reaction MoCp(CO)2* → Mo(CO)2* + (Cp)* on Mo(110) precovered with 11.4 O per nm², in-plane cell area 1.75 nm² by harmonic transition-state theory on RPBE//rev-vdW-DF2 (remark: the layer rearranges into a higher form than its reference, and a lower one may exist; the layer has a lower arrangement that the search missed; the barrier may be far too high, as the path may not begin at the reactant's lowest pose; the surface itself rearranges; the saddle is mainly another motion than the bond's breaking) => log10 of the backward rate constant in s⁻¹ (300 °C, per site at unit coverages) 6.0